{"compound": "ScRhPtAl", "space_group": "F-43m", "method": "r²SCAN", "N_3d(E_F) of Sc in states/(eV·Sc atom)": 0.41, "N_4d(E_F) of Rh in states/(eV·Rh atom)": 1.02, "N_5d(E_F) of Pt in states/(eV·Pt atom)": 0.50, "N_3p(E_F) of Al in states/(eV·Al atom)": 0.44}
{"compound": "Y3Ag2", "space_group": "I4/mmm", "method": "r²SCAN", "E_f [eV/atom]": -0.2}
{"compound": "K3EuP2O8", "space_group": "P21/m", "method": "r²SCAN", "elastic tensor component C11 [GPa]": 92.6, "elastic tensor component C12 [GPa]": 24.3, "elastic tensor component C13 [GPa]": 31.7, "elastic tensor component C22 [GPa]": 107, "elastic tensor component C23 [GPa]": 35.3, "elastic tensor component C33 [GPa]": 139}
{"compound": "MoIr7", "space_group": "Fm-3m", "method": "r²SCAN", "electronic density of states N(E_F) with SO coupling [per eV per atom]": 0.70}